First-principles data

r2SCAN run on HgCo₂As₂ (I4/mmm, tetragonal) finished: G-modulus = 13 GPa, modulus of elasticity in tension = 32 GPa
r2SCAN run on SrCaLa2Sb2Te2 (I4/mmm) finished: G-modulus = 29 GPa, modulus of elasticity in tension = 71 GPa
r2SCAN run on NdCo4B (P6/mmm) finished: G-modulus = 72 GPa, modulus of elasticity in tension = 187 GPa
r2SCAN run on MgZnAlO₅B (Pmc2₁, orthorhombic) finished: G-modulus = 90 GPa, modulus of elasticity in tension = 234 GPa
r2SCAN run on PdNi₈Nb₃ (I4/mmm, tetragonal) finished: G-modulus = 93 GPa, modulus of elasticity in tension = 246 GPa
r2SCAN run on W2NiPt3 (Pma2) finished: G-modulus = 101 GPa, modulus of elasticity in tension = 272 GPa
r2SCAN+rVV10 run on Sn₂K₂O₃ (Pmmn, orthorhombic) finished: G-modulus = 23 GPa, modulus of elasticity in tension = 54 GPa
r2SCAN run on Nb₃MgO₆ (P6₃22, hexagonal) finished: G-modulus = 93 GPa, modulus of elasticity in tension = 229 GPa
r2SCAN run on Au₁₇Ag₉Gd (Cm, monoclinic) finished: G-modulus = 23 GPa, modulus of elasticity in tension = 65 GPa
r2SCAN run on MnHfAs (Pnma, orthorhombic) finished: G-modulus = 76 GPa, modulus of elasticity in tension = 192 GPa
r2SCAN+U run on WKO₃ (Pm3̄m, cubic) finished: G-modulus = 125 GPa, modulus of elasticity in tension = 313 GPa
r2SCAN run on ThYCaSb₃ (Imm2, orthorhombic) finished: G-modulus = 35 GPa, modulus of elasticity in tension = 87 GPa